| crystal | space group | method | transport spin polarization (negative if minority spins dominate) [%] | ħω_p (minimum over directions) [eV] | max. eigenvalue of the ω_p tensor [eV] | ρλ product [10⁻¹⁶ Ω m²] | resistivity–mean free path product along the most favorable axis [10⁻¹⁶ Ω m²] | (ρλ)_max (worst axis) [10⁻¹⁶ Ω m²] |
|---|---|---|---|---|---|---|---|---|
| Ni2Te | #194 | DFT-r2SCAN | 0.00 | 5.61 | 5.76 | 7.9 | 7.4 | 8.2 |
| PZr | #225 | DFT-r2SCAN | 0.00 | 6.72 | 6.72 | 9.5 | 9.5 | 9.5 |
| Ag2Ti | #191 | DFT-r2SCAN | 0.00 | 4.21 | 5.72 | 9.9 | 7.1 | 12.3 |
| C3GaTi4 MAX phase | - | DFT-r2SCAN | 0.00 | 1.64 | 3.66 | 23.3 | 17.2 | 76.9 |